Calculated properties

At the DFT (r2SCAN) level, InAlSbAs in #25 shows a formation energy of -0.3 eV/atom.
According to DFT (r2SCAN), the Nb-Mo-Ru compound Nb₃Mo₂Ru in #65 ((001) plane strained biaxially by +0.75%) has a calculated band gap of 0.0 eV.